Simulation summary

| Crystal | Space group | System | Functional | Remark | E_vac − EF [eV] |
|---|---|---|---|---|---|
| TiV6Mo5 | - | thin (010)-oriented layer, thickness ≈ 13 Å, indexed as {110} in the underlying cubic cell, Ta substituted for the outermost V | HSE | - | 4.97 |
| Mg4CuZn | - | thin (100)-oriented layer, around 13 angstroms thick, outermost magnesium swapped out for indium | LDA | - | 4.37 |
| HfCoAl2 | Cmcm, orthorhombic | (0 0 1) slab, 6.6 Å slab | mBEEF | - | 4.03 |
| Hf3ZnGa3 | C2/m, monoclinic | (1 0 0) slab, 9.5 Å slab | r²SCAN | - | 4.00 |
| Pd5Sn2 | Ibam, orthorhombic | (1 1 0) slab, 11.5 Å slab | HISS | - | 4.70 |
| Pt5Cu4 | I4/mmm | (100) surface, 8.1 Å film | GGA-PBEsol | - | 5.04 |
| Hf2NiCu3Al2 | P3m1, trigonal | (11-20) slab, 8.3 Å slab | r2SCAN+rVV10 | - | 4.65 |
| Hf5In | P4/mmm, tetragonal | (1 1 0) slab, 6.6 Å slab | HSE | - | 4.00 |
| Ba2Ag2Sn | C2/c, monoclinic | (0 1 0) slab, 9.4 Å slab | HSEsol | doubtful | 2.75 |
| Ta2Nb5 | R-3m | (0001) surface, 6.6 Å film | LDA | - | 3.51 |
| MnCo2 | Cmcm, orthorhombic | (0 0 1) slab, 5.8 Å slab | vdW-DF2 | doubtful | 5.36 |
| Ti2Ta2Nb2C3 | C2/m, monoclinic | (0 0 1) slab, 14.5 Å slab | GGA-PBEsol | - | 4.54 |
| Zr3Te | - | thin (110)-oriented layer, ≈10-Å-thick layer | GGA-PBEsol | - | 3.88 |
| Ga3Bi | P63/mmc | (0001) surface, 4.6 Å film | r²SCAN | - | 4.58 |
| Nb2Ti3C5 | C2/m, monoclinic | (1 0 0) slab, 17.8 Å slab | HISS | - | 4.02 |
| Ti2V2Ir | I4/mmm, tetragonal | (1 1 0) slab, 8.6 Å slab | LDA | - | 4.20 |
| Co3Ni8 | C2/m, monoclinic | (1 0 0) slab, 11.3 Å slab | r²SCAN | - | 4.64 |
| Zr3TaS8 | R-3m, rhombohedral | atomically thin sheet, 1-layer | r2SCAN+D3(BJ)-ATM | - | 5.30 |
| VW | Imma, orthorhombic | (0 0 1) slab, 17.4 Å slab | r²SCAN | - | 4.91 |
| ordered Hf0.5Ti0.5N | P63/mmc, hexagonal | (11-20) slab, 6.1 Å slab | optB88-vdW | - | 3.63 |
| YZr3C2S2 | P3m1, trigonal | (11-20) slab, 8.6 Å slab | N12 | - | 2.78 |
| SrIn8 | I4/mmm, tetragonal | (1 0 0) slab, 14.7 Å slab | GGA-PBEsol | - | 3.84 |
| Th2Pd2In | P4/mbm, tetragonal | (1 0 0) slab, 11.7 Å slab | GGA-PBEsol | - | 3.20 |
| Mn2CoSb | F-43m | (110) surface, 4.2 Å film | r²SCAN | - | 4.16 |